First-principles data

orthorhombic Pt1 Ta1 [Pmma, #51] / HSE06 hybrid DFT / lowest zone-centre optic mode frequency (negative when imaginary) 49.47 cm⁻¹
cubic B1 Co3 Ti1 [Pm-3m, #221] / BEEF-vdW / lowest zone-centre optic mode frequency (negative when imaginary) 134.8 cm⁻¹
GdTeSe2O [P4/nmm], +3.6% shear strain between [100] and [001] / r2SCAN meta-GGA / lowest zone-centre optic mode frequency (negative when imaginary) 36.89 cm⁻¹
hexagonal zirconium disulfide (ZrS₂) [P6₃mc, #186], +3% uniaxial strain along [11-20] / DFT-LDA / lowest zone-centre optic mode frequency (negative when imaginary) 21.91 cm⁻¹
orthorhombic Al1 La2 Pt2 [Immm, #71] / r2SCAN meta-GGA / lowest zone-centre optic mode frequency (negative when imaginary) 78.54 cm⁻¹
rhombohedral Bi1 P1 Se3 [R3m, #160], at 3 GPa / rVV10 / lowest zone-centre optic mode frequency (negative when imaginary) -64.70 cm⁻¹
tetragonal Au1 Ba1 In3 [I4mm, #107] / HSE06 hybrid DFT / lowest zone-centre optic mode frequency (negative when imaginary) 47.57 cm⁻¹
monoclinic Ba1 Li2 Se1 Si1 Te3 [Cm, #8] / DFT (PBEsol) / lowest zone-centre optic mode frequency (negative when imaginary) 45.27 cm⁻¹